Calculated properties

* BaSrZr$_{2}$O$_{6}$ (space group P4/mmm): DFT (LDA) (remark: doubtful: it includes the strain energy of another functional's geometry) ΔE relative to Fm$\bar{3}$m -3.51 meV/atom
* Ba2ZrTiO6 (space group Fm-3m), started as R3m: DFT (PBEsol) ΔE relative to Fm$\bar{3}$m 0.02 meV/atom
* Cu2Te (space group Imm2): DFT (PBE) ΔE relative to Fm$\bar{3}$m 3.51 meV/atom
* Ba2AlTaO6 (space group Fm-3m), started as R-3: DFT (LDA) ΔE relative to Fm$\bar{3}$m 0.01 meV/atom, Poisson's ratio (Voigt–Reuss–Hill average) 0.254, v$_{L}$ (polycrystal) 6.603 km s⁻¹, S-wave velocity of the polycrystalline material 3.793 km s⁻¹, Debye temperature Θ$_{D}$ from the average sound velocity 543.8 K